[WC] Cd3SSe3Zn (010) (No. 8), 6.2-Å-thick slab: conduction band minimum below the vacuum level = 3.8 eV
[DFT-LDA] GePb2S4Sn (No. 6), nanosheet, 1-layer (remark: doubtful): conduction band minimum below the vacuum level = 3.0 eV
[vdW-DF-C09] chalcopyrite AgGaSe2 (110), 8.4-Å-thick slab: conduction band minimum below the vacuum level = 4.4 eV
[GGA-PBEsol] Si5Sn (11-20) (No. 156), H-passivated thin film, t = 6.0 Å: conduction band minimum below the vacuum level = 3.4 eV
[revTPSS] zincblende GeSi (110), H-passivated thin film, t = 7.8 Å: conduction band minimum below the vacuum level = 3.4 eV
[GGA-PBEsol] WZ InP (11-20), 8.4-Å-thick slab: conduction band minimum below the vacuum level = 4.0 eV [lab value: InP (F-43m): electron affinity 4.38 eV (p-type)]
[vdW-DF2] GaN6Sc5 (100) (No. 12), 6.8-Å-thick slab: conduction band minimum below the vacuum level = 2.8 eV
[GGA-PBE] α-quartz O2Si (0001), 9.1-Å-thick slab: conduction band minimum below the vacuum level = 4.6 eV [lab value: O2Si (amorphous): electron affinity 0.9 eV (298 K)]
[GGA-PBE] AgCl2Li (11-20) (No. 166), 3.7-Å-thick slab: conduction band minimum below the vacuum level = 3.1 eV
[PBEsol+D3(BJ)] wurtzite AlP (11-20), 15.5-Å-thick slab: conduction band minimum below the vacuum level = 3.9 eV
[rev-vdW-DF2] P-AuBr, nanosheet, 2-layer slab: conduction band minimum below the vacuum level = 4.0 eV
[HSE06@PBE] 4H-CSi (10-10), H-passivated thin film, t = 5.3 Å: conduction band minimum below the vacuum level = 1.5 eV